Calculated properties

Q: What does HSE06 give for BaMgVN3 in Cmcm?
A: The calculated minimum direct band gap is 0.73 eV.

Task: estimate the HSE06 result for Ba2Sb2O5 in P21/m.
Answer: calculated minimum direct band gap 3.20 eV and calculated band gap including spin-orbit coupling 3.21 eV

Task: estimate the HSE06 result for ordered Zn2Ga0.5Al2.5Se6 in P1, no. 1.
Answer: calculated minimum direct band gap 3.38 eV and calculated band gap including spin-orbit coupling 3.15 eV

Task: estimate the HSE06 result for Y2O3 in R-3c, no. 167.
Answer: calculated minimum direct band gap 6.16 eV
Experimentally, Y2O3 (Ia-3) has a band gap of 5.6 eV (approximate).